DFT results

1. MoN2F4 (P-1), at 1 GPa: r2SCAN+rVV10 longest N bond length in the first coordination shell 1.093 Å, dilatation ΔV/V -6.304 %
2. MgZr3N (Pmmm), -3.6% uniaxial deformation along [100]: r2SCAN longest N bond length in the first coordination shell 2.232 Å, mean strain normal to the load axis 0.671 %
3. ScGaAlN3 (Imm2), -3% (001) biaxial strain: r2SCAN longest N bond length in the first coordination shell 2.190 Å, relative change in the (001) interplanar spacing 1.485 %
4. Ta2Nb2AsN3 (Pmm2), -1.6% (001) biaxial strain: r2SCAN longest N bond length in the first coordination shell 2.310 Å, relative change in the (001) interplanar spacing 1.083 %
5. InGaAl2N4 (C2/m), at 8 GPa: HSE06 longest N bond length in the first coordination shell 2.211 Å, dilatation ΔV/V -3.057 %
6. GaAlN2 (Pmc2_1): r2SCAN longest N bond length in the first coordination shell 1.965 Å
7. Sc2AlN3 (Immm), at 10 GPa: PBEsol longest N bond length in the first coordination shell 2.204 Å, dilatation ΔV/V -4.056 %
8. GaAl2B2N5 (Imm2), at 4 GPa: r2SCAN longest N bond length in the first coordination shell 1.917 Å, dilatation ΔV/V -1.510 %
9. Ta3N5 (Cmcm), +0.75% biaxial strain in the (010) plane: r2SCAN longest N bond length in the first coordination shell 2.260 Å, relative change in the (010) interplanar spacing -0.615 %
10. Cr4N (Cmmm): r2SCAN longest N bond length in the first coordination shell 1.931 Å
11. Al4NAs3 (Amm2), +1% (001) biaxial strain: r2SCAN longest N bond length in the first coordination shell 2.195 Å, relative change in the (001) interplanar spacing -1.104 %
12. wurtzite-derived Mg2PN3, +2% (100) biaxial strain: r2SCAN longest N bond length in the first coordination shell 1.707 Å, relative change in the (100) interplanar spacing -1.237 %
13. Al2B3N5 (Imm2), at 6 GPa: r2SCAN longest N bond length in the first coordination shell 1.652 Å, dilatation ΔV/V -1.954 %
14. In2Ga2N3As (Pmm2): r2SCAN longest N bond length in the first coordination shell 2.186 Å
15. Si2CN4 (Aea2): r2SCAN longest N bond length in the first coordination shell 1.728 Å
16. N (C2/c), at 6 GPa: rVV10 longest N bond length in the first coordination shell 1.102 Å, dilatation ΔV/V -33.00 %
17. Ba2N2H (C2/c), +1% (001) biaxial strain: r2SCAN longest N bond length in the first coordination shell 1.280 Å, relative change in the (001) interplanar spacing -0.802 %
18. InAl3N4 (Pm), -1% (010) biaxial strain: r2SCAN longest N bond length in the first coordination shell 2.148 Å, relative change in the (010) interplanar spacing 0.691 %
19. Al3NPAs (Imm2), -1% (001) biaxial strain: r2SCAN longest N bond length in the first coordination shell 2.022 Å, relative change in the (001) interplanar spacing 1.185 %
20. CoSb2-type IrN2, +1.5% uniaxial deformation along [100]: HSE06 longest N bond length in the first coordination shell 1.417 Å, mean strain normal to the load axis -0.259 %
21. InGa2N3 (Imm2), at 7.5 GPa: PBEsol longest N bond length in the first coordination shell 2.125 Å, dilatation ΔV/V -3.978 %
22. GaAl3N3As (Pm), +1.6% uniaxial deformation along [100]: r2SCAN longest N bond length in the first coordination shell 2.140 Å, mean strain normal to the load axis -0.344 %
23. N2S3O (Cc), at 8 GPa: r2SCAN+D3(BJ) longest N bond length in the first coordination shell 1.623 Å, dilatation ΔV/V -23.69 %
24. In2Al2N3As (Cmm2), at 1.5 GPa: r2SCAN longest N bond length in the first coordination shell 2.207 Å, dilatation ΔV/V -1.131 %
25. ScInN2 (C2/m), +2.4% uniaxial strain along [001]: r2SCAN longest N bond length in the first coordination shell 2.406 Å, mean strain normal to the load axis -0.542 %
26. Ge2N2O (Cmc21), +2% uniaxial strain along [010]: r2SCAN longest N bond length in the first coordination shell 1.838 Å, mean strain normal to the load axis -0.329 %
27. wurtzite-derived Mg2SbN3, -1.6% uniaxial deformation along [001]: r2SCAN longest N bond length in the first coordination shell 2.159 Å, mean strain normal to the load axis 0.436 %
28. AlB3N4 (Pm), -1% uniaxial deformation along [001]: r2SCAN+rVV10 longest N bond length in the first coordination shell 1.627 Å, mean strain normal to the load axis 0.081 %
29. B2NP (Pmn2_1), at 12 GPa: r2SCAN longest N bond length in the first coordination shell 1.689 Å, dilatation ΔV/V -4.709 %
30. Y2AlN3 (Immm), +1.6% (010) biaxial strain: r2SCAN longest N bond length in the first coordination shell 2.489 Å, relative change in the (010) interplanar spacing -1.161 %
31. LaLu3N2Se2F2 (Cm), +0.5% (010) biaxial strain: r2SCAN longest N bond length in the first coordination shell 2.358 Å, relative change in the (010) interplanar spacing -0.253 %
32. YScIn2N4 (P2/m), -1.2% (001) biaxial strain: r2SCAN longest N bond length in the first coordination shell 2.371 Å, relative change in the (001) interplanar spacing 0.607 %